Calculated properties

With r2SCAN meta-GGA, we obtain for oxygen vacancy (V_O) close to the interface between amorphous Al2O3 and amorphous SiO2 (distance to interface 1 = 3.7 Å, in a-Al2O3, Al coordination number 3) (remark: one site in one model; shallow levels aren't counted; includes a wider rearrangement of the stack; a lower structure may be missing) a stable charge with the Fermi level at the VBM of amorphous Al2O3 of 2 e and a stable charge with the Fermi level at the CBM of amorphous Al2O3 of 0.00 e.